DFT results

Formula	Space group	System	Theory	Result	observed
RuRh3	Pm-3m	(111) surface, 8.7 Å film	mBEEF	computed band gap 0.00 eV	-
Co$_{4}$Ni	#71	(010) surface, 5.2 Å thick layer	EAM (force field)	surface energy 3.10 J/m²	-
Ta$_{2}$Nb$_{2}$C$_{3}$	-	(11-20) film, ca. 8 Å thick, in the ordered crystal's own setting, outermost Ta sites occupied by Ti	DFT (PBEsol)	density of states within about 0.2 eV of the Fermi level 0.626 states/eV per atom	-
Lu$_{3}$NiGa$_{2}$Ge$_{3}$	#189	-	BEEF-vdW	density of states within about 0.4 eV of the Fermi level 0.454 states/eV per atom	-
Ru6IrAg	P4/mmm	neutral O interstitial, 32-atom cell	HISS	density of states within about 0.4 eV of the Fermi level 0.773 states/eV per atom	-
rock-salt NaCl	#225	-	MS2	computed smallest direct gap 6.002 eV	band gap = 8.75 eV (rock salt, mostly low-temperature values)
orthorhombic MoO$_{3}$	-	-	SCAN0	computed widest gap near the Fermi level 4.256 eV; computed gap between filled and empty levels 4.256 eV	optical gap = 3.05 eV (approximate)
Sr$_{2}$MgS$_{3}$	#164	(10-10) surface, 3.5 Å thick layer	HISS	electron affinity 2.51 eV	-